r2SCAN+rVV10 run on Sr3Ge2Sb4 (space group P21/c) (remark: without LO-TO splitting) finished: top optical phonon = 251 cm-1
r2SCAN+D4 run on rhombohedral Ac2Ga2Te (space group R-3m) finished: share of the heat-carrying phonons' scattering that is by four-phonon collisions at 300 K by the Boltzmann equation in r2SCAN = 5.0 %, free path beyond which half of the heat is carried at 300 K by the Boltzmann equation in r2SCAN = 55.2 nm
PBEsol, with the gap widened to HSE06's run on hexagonal CaP (calcium monophosphide) (space group P-62m) finished: electronic permittivity with the gap widened to HSE06's = 7.1, static permittivity with the gap widened to HSE06's = 12.3
r2SCAN run on rhombohedral BaGa2Sb2O7 (0001) (space group R32) (remark: may be polar) finished: surface energy = 1.71 J/m2
r2SCAN+U run on rhombohedral MgFeTi(PO4)3 (space group R3c) (remark: without scattering by spins) finished: lattice thermal conductivity along a at 300 K by the Boltzmann equation in r2SCAN+U = 3.47 W/(m K), lattice thermal conductivity along b at 300 K by the Boltzmann equation in r2SCAN+U = 3.47 W/(m K), lattice thermal conductivity along c at 300 K by the Boltzmann equation in r2SCAN+U = 3.14 W/(m K), lattice thermal conductivity in its best direction at 300 K by the Boltzmann equation in r2SCAN+U = 3.47 W/(m K), mean lattice thermal conductivity with one isotope of each element at 300 K by the Boltzmann equation in r2SCAN+U = 3.37 W/(m K)
r2SCAN run on orthorhombic BaMg3Ag2 (space group Cmcm) finished: energy of formation = -0.15 eV/atom
HSE06 run on orthorhombic K2PdP2 (space group Cmcm) finished: energy of formation = -0.62 eV/atom
HSE06 run on KPrTe2 (space group R-3m) finished: lattice thermal conductivity in its best direction at 300 K by the Boltzmann equation in HSE06 = 2.71 W/(m K)
r2SCAN run on orthorhombic Sc3CoSi2 (space group Pnma) (remark: the magnetic order is undecided) finished: net moment = 0.03 μB/atom
r2SCAN run on orthorhombic HfZr3N (space group Pmn21) finished: shear modulus = 64 GPa, Young's modulus = 165 GPa
r2SCAN+rVV10 run on tetragonal K2HgSnSe4 (110) (space group I-42m) (remark: may be polar) finished: surface energy = 0.83 J/m2
r2SCAN run on tetragonal BeCdSi2Sb4 (space group I-4) finished: energy of formation = 0.05 eV/atom